DFT results

transition-state theory on rev-vdW-DF2//r2SCAN+rVV10 (no better than guessing on published processes) gives the initial uptake of Ge2H6 with no inhibitor on Si0.5Ge0.5(100)-(2×1), with one Cl on each dimer atom versus amorphous SiO2 with 4.1 OH per nm² (gas-phase precursor at a pressure of 10 Pa) (remark: this method missed its lab check on sticking probabilities; first steps on ideal surfaces, not a film's selectivity; one patch of a glass that a learned potential made; the limits are for a further step that takes 1 s or no time; the slab has a lower form; this approach missed its lab check on selectivity; uptake on Cl-terminated SiGe may be too low) a lower limit of log10 of the uptake rate on Cl-terminated SiGe over that on SiO2 (400 °C) of -6.3, a lower limit of log10 of the uptake rate on Cl-terminated SiGe over that on SiO2 (500 °C) of -7.2, a lower limit of log10 of the uptake rate on Cl-terminated SiGe over that on SiO2 (600 °C) of -7.9, a upper limit of log10 of the uptake rate on Cl-terminated SiGe over that on SiO2 (400 °C) of 0.6, a upper limit of log10 of the uptake rate on Cl-terminated SiGe over that on SiO2 (500 °C) of 0.5 and a upper limit of log10 of the uptake rate on Cl-terminated SiGe over that on SiO2 (600 °C) of 0.5.